Calculated properties

1. Ag₂TeF₆ (P4₂/mnm, no. 136): r2SCAN0 formation energy from the elements -1.73 eV per atom
2. Rb₃Mo₂Br₉ (P6₃/mmc, no. 194): r2SCAN+U+rVV10 formation energy from the elements -1.41 eV per atom
3. La₂NiZn (P2₁/m, no. 11): DFT (r2SCAN) formation energy from the elements -0.28 eV per atom
4. Nb₃N₂ (Immm, no. 71): rev-vdW-DF2 formation energy from the elements -1.09 eV per atom